First-principles data

According to transition-state theory on optB88-vdW//r2SCAN+rVV10, bis(acetylacetonato)dioxomolybdenum adsorbed on a full inhibitor layer of bis(dimethylamino)dimethylsilane (bound by SiMe2(NMe2)2 → SiC6H17N2* + ½ H2; 2.0 per nm²) on bare Mo(110) slab (1.54 nm² cell, gas at 10 Pa) (remark: not checked against measurements; it binds more strongly between the inhibitors; the adsorbed precursor is ionized, so this holds only at about one per cell; with estimated vibrations) has a log10(equilibrium coverage) of the molecularly adsorbed species at 250 °C, as a fraction of sites and with reactions neglected of -2.3.

According to transition-state theory on rev-vdW-DF2//r2SCAN+rVV10, Mo(CO)6 adsorbed on a full inhibitor layer of butyltrihydroxysilane (bound by Si(nBu)(OH)3 + H* → SiC4H11O2* + H2O; 2.8 per nm²), less one molecule per cell, on a-SiO2 (4.1 OH/nm²) (1.45 nm² cell, gas at 10 Pa) (remark: not checked against measurements; one patch of a glass that a learned potential made; the slab has a lower form; with estimated vibrations) has a log10(equilibrium coverage) of the molecularly adsorbed species at 250 °C, as a fraction of sites and with reactions neglected of -7.0.